Crystal	Space group	System	Method	Remark	Result
RuWO5	Amm2	substitutional Se impurity at the O site (Se_O) (next to 2 Ru and 1 W), 1 in 20	r2SCAN+rVV10	doubtful: the cells may differ in a second way, such as a distortion that only some of them made, so their differences needn't come from the stated change	DOS within ~0.4 eV of EF 0.220 states/eV per atom
SrMgLaIn(110)	P4mm	13.9 Å film	SevenNet-0 (machine-learned potential)	-	surface energy per unit area 0.41 J/m^2
SrFeO6I	P312	Cl substituting for I, 1 in 6	PBEsol+DMFT	not the ground state	maximum dynamically screened moment of a d shell in the paramagnetic state 4.705 μB; largest unscreened (instantaneous) d-shell local moment 4.732 μB
CdHg3S2TeSe	Amm2	-	PBEsol	-	polycrystalline shear wave velocity 1.392 km/s; Debye temperature from elastic constants 153.4 K
IrRh4Al5	P4/mmm	-	PBEsol	-	DOS within ~0.2 eV of EF 0.246 states/eV per atom; polycrystalline shear modulus in the Voigt-Reuss-Hill approximation 110.0 GPa; aggregate Young's modulus Y (VRH) 282.7 GPa; elastic tensor component C11 346.5 GPa; elastic tensor component C12 156.6 GPa; elastic tensor component C13 157.2 GPa
Zr2V3Ir	P63/mmc	substitutional Hf impurity at the Zr site (Hf_Zr), 8.33% Hf	HSE06	-	DOS within ~0.4 eV of EF 0.613 states/eV per atom
LaCoSb2(101)	P4/nmm	8.0 Å film	HSE03	-	total magnetic moment per atom 0.44 μB/atom
Rb2CdF2Cl2(100)	I4/mmm	6.9 Å film	HSE06	-	calculated energy band gap 4.91 eV
L12 VIr3	-	substitutional Zr impurity at the vanadium site (Zr_V), 12.5% Zr	BEEF-vdW	-	DOS within ~0.4 eV of EF 0.659 states/eV per atom
Ta5MoN6	P-6	neutral N-site vacancy (V_N), 36-atom cell, from the pure elements	HSE06	doubtful: it includes the strain energy of another functional's geometry	ΔEf 2.38 eV
TiVPtSe6	Cm	2D form, 1 layer	HSE06+D3(BJ)	doubtful: it includes the strain energy of another functional's geometry	formation enthalpy -0.63 eV/atom
HfW3N2	P4mm	substitutional F impurity at the N site (F_N) (next to 4 Hf and 2 W), 1 in 8	vdW-DF	doubtful: it includes the strain energy of another functional's geometry	substitutional energy 0.86 eV
LaPtCu4	F-43m	neutral Cu vacancy, 24-atom cell, from the pure elements	PBEsol	-	ΔEf 0.73 eV
Ca5Si2Bi	Fmmm	neutral Si-site vacancy (V_Si), 32-atom cell, from the pure elements	PET-OMAD-S (machine-learned potential)	-	ΔEf 1.99 eV
Pd2Au3In3	P31m	neutral antisite Pd on the In sublattice (Pd_In), 24-atom cell	r²SCAN	-	average outward displacement of the defect's nearest neighbors -0.050 Å; maximum change in position of a host atom 0.170 Å
scheelite-type calcium molybdenum oxide(101)	I41/a	4.7 Å film	HISS	-	CBM depth below vacuum 2.12 eV